First-principles data

amorphous 84.8Ta2O5-5.7Al2O3-9.5ZrO2 (mol%) by r2SCAN+rVV10 (remark: a learned potential made the glass) => k_min(300 K) in the Cahill-Pohl model 0.79 W/(m K), Cahill-Pohl minimum thermal conductivity at high temperature 0.85 W/(m K), P-wave velocity VP 4.15 km s⁻¹, shear wave speed 2.26 km s⁻¹
amorphous As39Se55S6 by r2SCAN+rVV10 (remark: a learned potential made the glass; its conductivities tend to be high) => k_min(300 K) in the Cahill-Pohl model 0.26 W/(m K), Cahill-Pohl minimum thermal conductivity at high temperature 0.27 W/(m K), P-wave velocity VP 2.21 km s⁻¹, shear wave speed 1.16 km s⁻¹
amorphous 80Al2O3-20Li2O (mol%) by r2SCAN+rVV10 (remark: a learned potential made the glass) => k_min(300 K) in the Cahill-Pohl model 1.4 W/(m K), Cahill-Pohl minimum thermal conductivity at high temperature 1.9 W/(m K), P-wave velocity VP 7.86 km s⁻¹, shear wave speed 4.38 km s⁻¹
amorphous As30Te56Se14 by r2SCAN+rVV10 (remark: a learned potential made the glass; its conductivities tend to be high) => k_min(300 K) in the Cahill-Pohl model 0.24 W/(m K), Cahill-Pohl minimum thermal conductivity at high temperature 0.24 W/(m K), P-wave velocity VP 2.17 km s⁻¹, shear wave speed 1.15 km s⁻¹
amorphous 52.7In2O3-32.1SnO2-15.3ZnO (mol%) by r2SCAN+rVV10 (remark: a learned potential made the glass) => k_min(300 K) in the Cahill-Pohl model 0.88 W/(m K), Cahill-Pohl minimum thermal conductivity at high temperature 0.97 W/(m K), P-wave velocity VP 4.89 km s⁻¹, shear wave speed 2.40 km s⁻¹
amorphous B59N14H27 (mass density 2.428 g cm⁻³) by r2SCAN+rVV10 (remark: a learned potential made the glass; the glass is under strong stress; the alloy has partly unmixed) => k_min(300 K) in the Cahill-Pohl model 2.0 W/(m K), Cahill-Pohl minimum thermal conductivity at high temperature 4.7 W/(m K), P-wave velocity VP 12.9 km s⁻¹, shear wave speed 7.41 km s⁻¹
amorphous Ge39Se40Te21 by r2SCAN+rVV10 (remark: a learned potential made the glass; its conductivities tend to be high) => k_min(300 K) in the Cahill-Pohl model 0.28 W/(m K), Cahill-Pohl minimum thermal conductivity at high temperature 0.29 W/(m K), P-wave velocity VP 2.39 km s⁻¹, shear wave speed 1.30 km s⁻¹
amorphous 60In2O3-20.8ZnO-19.2GeO2 (mol%) by r2SCAN+rVV10 (remark: a learned potential made the glass) => k_min(300 K) in the Cahill-Pohl model 0.88 W/(m K), Cahill-Pohl minimum thermal conductivity at high temperature 0.97 W/(m K), P-wave velocity VP 4.84 km s⁻¹, shear wave speed 2.43 km s⁻¹